Simulation summary

Rh7Sn3 (C2/m), 6 GPa by DFT (r2SCAN) -> lattice parameter a 14.14 Å, cell length b 4.012 Å, c lattice constant 5.525 Å, ρ_calc 11.84 g/cm3, average distance from each atom to its closest neighbor 2.680 Å, minimum distance from Rh to its nearest neighbors 2.616 Å
HfTiIr2Co2Ga2 (P-4m2), at the lattice parameters of HfMnIr2Co2Ga2 by DFT (LDA) -> density of states N(E) averaged over approximately EF ± 0.2 eV 0.596 states/eV per atom, largest local spin magnetic moment μ_spin 0.000 μ_B
HfSnS3Se (Cm) by r²SCAN+D3(BJ) -> minimum distance from Se to its nearest neighbors 2.667 Å, first-shell Se bond distance (max.) 2.686 Å
NpAsS (P4/nmm), under biaxial strain of +1% in the (001) plane by r²SCAN+SOC -> density of states N(E) averaged over approximately EF ± 0.2 eV 0.674 states/eV per atom, largest local spin magnetic moment μ_spin 3.534 μ_B, largest single-atom μ_orb (magnitude) 1.424 μ_B
IrMn (P4/mmm) by hybrid DFT (HSE06) -> net magnetization 0.0 μB per atom
SbGaO3 (R3m), on the lattice of SbAlO3 by DFT (r2SCAN) -> theoretical energy band gap 3.6 eV
W2Si (P-31m), +2% (0001) biaxial strain, out-of-plane dimension fixed by DFT (r2SCAN) -> average distance from each atom to its closest neighbor 2.448 Å, minimum distance from W to its nearest neighbors 2.418 Å, first-shell W bond distance (max.) 2.516 Å
Ni2Cu4Al9 (P-3m1) by EAM (force field) -> Voigt–Reuss–Hill shear modulus 9.20 GPa, Hill Young's modulus EH 26.66 GPa, C11 104.1 GPa, C12 100.1 GPa, C13 65.08 GPa, C33 125.0 GPa